Formula, Symmetry, Case, Theory, Result
tetragonal AgFe₈, I4/mmm, -2.4% (001) biaxial strain, PBEsol, density of states within about 0.2 eV of the Fermi energy 0.958 states/eV per atom; spin polarization near the Fermi level -11.14 %; maximum site-projected spin moment 2.429 μ_B; total energy per atom referenced to zero strain 6.153 meV/atom; ⟨σ_∥⟩ (tension positive) -3.767 GPa
MoRh6Ga, P4/mmm, -1.2% uniaxial strain along [100], PBEsol, density of states within about 0.2 eV of the Fermi energy 0.674 states/eV per atom; total energy per atom referenced to zero strain 2.525 meV/atom; axial stress under uniaxial loading (tensile positive) -5.057 GPa
cubic Ir₂ZnGe, Fm3̄m, -, r2SCAN, density of states within about 0.2 eV of the Fermi energy 0.386 states/eV per atom
WAl5, R32, -2% biaxial strain in the (10-10) plane, r2SCAN+SOC, density of states within about 0.2 eV of the Fermi energy 0.237 states/eV per atom; total energy per atom referenced to zero strain 11.91 meV/atom; ⟨σ_∥⟩ (tension positive) -6.356 GPa